Calculated properties

Sc5SbS4 (space group Immm) | r2SCAN meta-GGA | magnetic moment per atom: 0.00 μ_B/atom